DFT results

Ru₂CaBa₃O₉ (space group P3̄m1, No. 164) | r2SCAN | density 6.32 g/cm³ | energy above competing phases -75 meV/atom | cohesive energy 5.47 eV/atom
NaCuHfS3 (space group Cmcm) | r2SCAN | density 5.21 g/cm³ | energy above competing phases 7 meV/atom | cohesive energy 4.77 eV/atom
KLuF4 (space group I41/a) | PBE | density 5.09 g/cm³ | energy above competing phases 62 meV/atom | cohesive energy 5.20 eV/atom [measured: KLuF4 (phase not stated): density 5.2 g/cm³]
BaLa2O4 (space group P63/mmc) | r2SCAN | density 6.38 g/cm³ | energy above competing phases 27 meV/atom | cohesive energy 6.44 eV/atom
Ta₄FeTe₄ (space group Cccm, No. 66) | r2SCAN+rVV10 | density 8.29 g/cm³ | energy above competing phases 16 meV/atom | cohesive energy 5.73 eV/atom | states at Fermi level 0.24 per eV per atom
La₃SbO₅H (space group R3m, No. 160) | r2SCAN+rVV10 | density 5.97 g/cm³ | energy above competing phases 27 meV/atom | cohesive energy 6.18 eV/atom
Fe(OH)2F (space group Cc) | r2SCAN+U | density 3.59 g/cm³ | energy above competing phases 0 meV/atom
BeCu₂Os₃Sc₃ (space group C2/m, No. 12) | r2SCAN | density 10.09 g/cm³ | energy above competing phases 17 meV/atom | cohesive energy 5.69 eV/atom | states at Fermi level 0.68 per eV per atom
As2O3 (space group C2) | r2SCAN+D4 | density 3.63 g/cm³ | energy above competing phases 26 meV/atom [measured: As2O3 (arsenolite, Fd-3m): density 3.865 g/cm³ (X-ray density)]
NiRh2Ir (space group I-4m2) | PBEsol | density 14.66 g/cm³ | states at Fermi level 1.51 per eV per atom
CsThI3 (space group Imm2) | r2SCAN+rVV10 | density 5.51 g/cm³ | cohesive energy 3.64 eV/atom | states at Fermi level 0.244 per eV per atom
IrPSe (space group Pmn2₁, No. 31) | r2SCAN | density 9.80 g/cm³ | energy above competing phases 48 meV/atom | cohesive energy 5.06 eV/atom [measured: IrPSe (pyrite type, P213): density 10.3 g/cm³ (298 K, ordered, X-ray density)]
HoLiS₂ (space group R3̄m, No. 166) | r2SCAN+rVV10 | density 4.94 g/cm³ | energy above competing phases -63 meV/atom
Cu2ZnGeSe4 (space group P-42c) | r2SCAN | density 5.54 g/cm³ | energy above competing phases 17 meV/atom | cohesive energy 3.33 eV/atom [measured: Cu2ZnGeSe4 (tetragonal): density 5.54 g/cm³ (calculated from lattice parameters)]
Ni₂Sr₂O₃F₂ (space group Fmmm, No. 69) | r2SCAN | density 5.27 g/cm³ | energy above competing phases 329 meV/atom | cohesive energy 4.85 eV/atom
BaFeC₂O₆ (space group R3̄, No. 148) | r2SCAN | density 4.17 g/cm³ | energy above competing phases 28 meV/atom | cohesive energy 5.82 eV/atom
MnCr₂V₃O₁₂H₆ (space group P1, No. 1) | r2SCAN+U+rVV10 | density 4.32 g/cm³ | energy above competing phases 15 meV/atom
AuNaRb₂F₆ (space group Fm3̄m, No. 225) | r2SCAN | density 5.13 g/cm³ | cohesive energy 3.43 eV/atom
Mn₂Rb₃Cl₈ (space group Amm2, No. 38) | r2SCAN+U | density 2.68 g/cm³ | energy above competing phases 45 meV/atom | states at Fermi level 0.21 per eV per atom
HgTh₃N (space group Pm3̄m, No. 221) | r2SCAN | density 12.20 g/cm³ | cohesive energy 5.37 eV/atom | states at Fermi level 0.882 per eV per atom
BPO₄ (space group F4̄3m, No. 216) | r2SCAN | density 2.21 g/cm³ | energy above competing phases 137 meV/atom | cohesive energy 5.83 eV/atom [measured: BPO4 (tetragonal, I-4): density 2.804 g/cm³ (X-ray density, grown by chemical transport)]
CoWSi (space group P4₁22, No. 91) | r2SCAN | density 12.41 g/cm³ | energy above competing phases 59 meV/atom | cohesive energy 6.11 eV/atom | states at Fermi level 0.58 per eV per atom
Ni₅LaSi₂P (space group Cmcm, No. 63) | r2SCAN | density 6.98 g/cm³ | energy above competing phases 24 meV/atom | cohesive energy 5.19 eV/atom | states at Fermi level 0.56 per eV per atom
AlSrBaLiO₄ (space group Cmc2₁, No. 36) | PBE | density 4.52 g/cm³ | energy above competing phases 47 meV/atom | cohesive energy 5.26 eV/atom